{"compound": "amorphous GaZnO_x (Ga/Zn = 1/5)", "system": "Zn atom (bonded to 4 O; 3.36 Å from the defect) at interstitial H (charge -1; as a hydroxyl; nearest metals Zn at 2.3 Å, Zn at 2.4 Å, Ga at 2.5 Å, Zn at 2.5 Å and Zn at 2.6 Å)", "method": "r²SCAN", "remark": "not checked against measurements; a learned potential made the glass; it may ionize in a larger cell; metals trap two of the electrons, and in HSE06 such forms are almost never as stable as charge +1; includes a lasting rearrangement of the glass; without the cell's charged background, about 0.2 eV higher per unit of positive charge; with the core hole its sign may differ", "initial-state Zn 1s core-level shift (CLS) from the mean Zn binding energy in the defect-free film [eV]": 0.23, "initial-state contribution to the Zn 1s binding energy shift, referenced to the same atom with no defect present [eV]": -0.04}
{"compound": "amorphous GaZnO_x (Ga/Zn = 2/1)", "system": "O atom (bonded to 2 Ga and 1 Zn at 1.82 to 1.96 Å), no defects, quench #2", "method": "LAK on r2SCAN geometries", "remark": "such values missed their lab check; a learned potential made the glass", "¹⁷O quadrupolar coupling constant C_Q [MHz]": 4.78}
{"compound": "underdense amorphous InGaZnO4 of density 5.24 g/cm³", "system": "O atom (bonded to 2 In and 2 Zn; 3.08 Å from the defect) at an O vacancy (charge 0; the missing O was bonded to 2 In and 1 Ga; nearest metals In at 1.7 Å, In at 1.8 Å, Ga at 2.2 Å, Ga at 2.9 Å and In at 3.4 Å)", "method": "LAK on r2SCAN geometries", "remark": "such values missed their lab check; a learned potential made the glass", "¹⁷O quadrupolar coupling constant C_Q [MHz]": 2.78}
{"compound": "reaction (MeCp)* + O* → cyclo[C(CH2)CHCHCHCH]* + OH* on Ir(211)", "method": "harmonic transition-state theory on RPBE//rev-vdW-DF2", "log10 k_fwd (s⁻¹ per site, unit coverages) at 200 °C": -4.1, "log10 k_fwd (s⁻¹ per site, unit coverages) at 300 °C": -1.2, "log10 k_fwd (s⁻¹ per site, unit coverages) at 400 °C": 0.9, "log10 of the reverse rate constant in s⁻¹ at 300 °C, per site at unit coverages": -1.1}
{"compound": "ZrF4 in its bulk form", "space_group": "C2/c", "system": "etch reaction ZrF4(s) + 3 HCl(g) → ZrFCl3(g) + 3 HF(g)", "method": "RPBE//r2SCAN+rVV10", "remark": "only r2SCAN+rVV10 has a lab check's verdict", "overall reaction energy per atom removed [eV]": 1.10}
{"compound": "quartz (SiO2)", "space_group": "P3_221, no. 154", "system": "defect pair of Si-site Al and interstitial Cu (Al_Si–Cu_i), charge +1, spin 1/2, about C1 symmetry, nucleus: Cu with 3 O at 1.86 to 1.99 Å, part of the defect and with the most spin", "method": "PBEsol on HSE06 geometries", "remark": "not checked against measurements", "⁶³Cu NQCC (eQV_zz/h) [MHz]": 52.5}
{"compound": "ScCp adsorbed on Al/Sc-terminated Al3Sc(111) precovered with 13.8 Al per nm²", "system": "1.16 nm² surface supercell", "method": "rev-vdW-DF2", "remark": "this method missed its lab check on clean surfaces", "formation energy, ΔE_form, using solid Sc, CH4 gas and H2 gas as references [eV]": 3.85, "E_ads − E_ads(clean surface), positive if weaker [eV]": 0.28}
{"compound": "V_O with added S near the a-HfO2/a-InGa3Zn2O8 interface", "system": "0.2 Å into the a-HfO2 from interface 1", "method": "HSE06", "remark": "one site in one model; includes a wider rearrangement of the stack; a lower structure may be missing; not checked against measurements", "passivation reaction energy (negative if exothermic) exchanging atoms with orthorhombic S8 (Fermi level at mid-gap of amorphous InGa3Zn2O8) [eV]": -1.83, "reaction energy of defect + H2S → passivated defect + H2 (negative if exothermic), Fermi level at mid-gap of amorphous InGa3Zn2O8 [eV]": -1.41}